AgPtSe2 (space group Fd-3m) | r²SCAN+rVV10 | net magnetization 0.00 μ_B/atom